Task: estimate the r²SCAN result for the (101) La$_3$Cu$_2$ surface [I4/mmm] (10.7 Å thick).
Answer: work function Φ 3.22 eV